Computed values

La on Hf's site next to interstitial H in HfO2 (Pca21) (charge -1, spin 1/2, about C1 symmetry, nucleus: Hf with 7 O at 2.02 to 2.26 Å, 4.28 Å from the atom with the most spin) was studied in PBEsol on HSE06 geometries (remark: this charge is never the stable one; the electron may be partly the host's own; the isotropic part lacks core polarization), where its ¹⁷⁷Hf isotropic hyperfine parameter a_iso equals 22.1 MHz and its dipolar ¹⁷⁷Hf hyperfine coupling constant T (A∥ = a_iso + 2T) equals 1.36 MHz.
The W–Al complex (WHf–AlZr) in ordered Hf₀.₅Zr₀.₅O₂ (Pc) (polar orthorhombic phase, Hf and Zr in alternate (001) planes, charge -1, spin 1, about C1 symmetry, nucleus: Hf with 7 O at 2.05 to 2.25 Å, 3.53 Å from the atom with the most spin) was studied in PBEsol on HSE06 geometries (remark: hardly checked against measurements for such a metal; the isotropic part lacks core polarization), where its ¹⁷⁷Hf isotropic hyperfine parameter a_iso equals 4.92 MHz and its dipolar ¹⁷⁷Hf hyperfine coupling constant T (A∥ = a_iso + 2T) equals 0.35 MHz.